First-principles data

| Formula | System | Theory | Remark | E_B(Cl 2p3/2) (adsorbate-free surface E_vac = 0, calibrated to one experimental line) [eV] |
|---|---|---|---|---|
| a-HfO₂ (6.7 F/nm²) | Cl atom (in ClF; bonded to F) of reacted ClF3 (split into ClF2 (on Hf) and F (on Hf)), surface concentration Γ = 0.84 nm⁻² | r2SCAN ΔSCF on r2SCAN+rVV10 geometries | its lab check passed, but had no case like this; one small patch, and a learned potential made the glass; the surface is metastable, as it has a lower form; other products may be lower; less sure, as electrons probably drifted into a level that the hole pulls down | 206.26 |